{"formula": "orthorhombic Ba₃S (barium sulfide)", "sg": "Cmme", "xc": "r²SCAN", "density [g/cm³]": 4.064, "mean distance to the nearest neighbour [Å]": 3.401, "lattice constant a [Å]": 7.798, "lattice constant b [Å]": 22.95, "lattice constant c [Å]": 4.054, "mean distance from the S site to its 4 nearest neighbours [Å]": 3.183}